Simulation summary

We ran r2SCAN+rVV10 on the band of the Hf-O stretch of OH bonded to Hf (mixed with the motion of the slab's own bonds; Hf-O stretch of O bonded to Hf and Si; 2 modes per cell) at the reacting site after the step O-Hf(C5H5)2Cl* + H2O → O-Hf(C5H5)2(OH)* + HCl (earlier: HfCp2Cl2 binds at O-H and loses Cl as HCl) on low-cristobalite SiO$_{2}$(101) (single-silanol coverage: 4.9 nm⁻²) (1.6 nm² supercell) (remark: the product may have lower forms; less sure, as it couples to atoms that were held) and found that its relative contribution of the named vibration to the band is 42 %.